DFT results

BEEF-vdW gives the BaHfSe3 (001) surface [Cmcm, No. 63] (7.8 Å slab) (remark: doubtful: it includes the strain energy of another functional's geometry) a specific surface energy of 0.4 J m⁻². DFT-HSE06 predicts that Cd4HgS4Se [R3m] has a calculated minimum direct energy gap of 1.337 eV. HISS predicts that the LiSbO3 (11-20) surface [R-3c, No. 167] (5.2 Å slab) has a calculated Eg of 4.1 eV. PET-OMat-S (machine-learned potential) gives CoAl3 [P63/mmc] an elastic stiffness constant C44 of 56.28 GPa, an isotropic Poisson ratio (VRH) of 0.309, a polycrystalline longitudinal elastic wave velocity vl of 6.919 km/s, a polycrystalline shear wave velocity of 3.637 km/s and a Debye temperature from elastic constants of 500.7 K. DFT-PBEsol predicts that the Y2CoZn (110) surface [P4/mmm, No. 123] (9.6 Å slab) has a N(E) within ~0.2 eV of EF of 0.838 states/eV per atom and a largest local magnetic moment (spin contribution) of 0.000 μ_B. HSE12s predicts that Ni3CuAl6 [P3m1, No. 156] has a N(E) within ~0.4 eV of EF of 0.179 states/eV per atom. DFT-PBEsol predicts that Sc_{La} in Ba2LaFeO6 [Fm-3m, No. 225] (1 out of 4) has a calculated largest Eg near the Fermi energy of 0.275 eV and a calculated highest occupied to lowest unoccupied eigenvalue gap of 0.275 eV. DFT-PBEsol predicts that La_{i}^0 in La5CSe4 [I4, No. 79] (periodic cell with 40 atoms) has a N(E) within ~0.4 eV of EF of 0.479 states/eV per atom. DFT-r2SCAN predicts that the (100) surface of Ag2ClBr [Fmm2] (11.2 Å film) has an electron affinity (EA) of 4.3 eV. DFT-HSE06 gives a (11-20)-oriented film of YScAu2Ga2 (thickness ≈ 9 Å, Cu substituted for the outermost Au) a calculated Eg of 0.0 eV. DFT-PBEsol gives BaRhO6I [P312, No. 149] an elastic stiffness constant C13 of 56.99 GPa, an elastic stiffness constant C33 of 118.7 GPa, an elastic stiffness constant C44 of 36.03 GPa, an isotropic Poisson ratio (VRH) of 0.326, a polycrystalline longitudinal elastic wave velocity vl of 5.175 km/s and a polycrystalline shear wave velocity of 2.628 km/s. mBEEF predicts that Pt_{Ru} in TaRuRh2 [P4/mmm, No. 123] (1 out of 8) (remark: doubtful: it includes the strain energy of another functional's geometry) has a substitution energy of -1.2 eV. DFT-PBEsol predicts that Ag_{Al} (site 3 of 3) in RuAl6 [Cmcm, No. 63] (1 out of 24) has a N(E) within ~0.4 eV of EF of 0.273 states/eV per atom. sX-LDA predicts that Ni substituting for Li in Li2O [Fm-3m] (1 in 32) has a calculated highest occupied to lowest unoccupied eigenvalue gap of 2.516 eV, a net spin magnetic moment per cell of 1 μ_B and a largest local magnetic moment (spin contribution) of 1.032 μ_B. DFT-r2SCAN gives Mg4CoRh3Si2 [Amm2, No. 38] a N(E) within ~0.4 eV of EF of 0.429 states/eV per atom and an alloy formation enthalpy from the P4/mbm parent compounds Mg2Co2Si and Mg2Rh2Si of 7.413 meV per atom. rev-vdW-DF2 gives a two-dimensional (2D) nanosheet of BiTeCl [P63mc, No. 186] (3 layers thick) (remark: doubtful) a valence band maximum below the vacuum level of 4.4 eV.